{"formula": "ScNbMn₂", "sg": "P4/mmm", "xc": "PBEsol", "remark": "doubtful", "⟨vF⟩ [10⁵ m/s]": 2.987}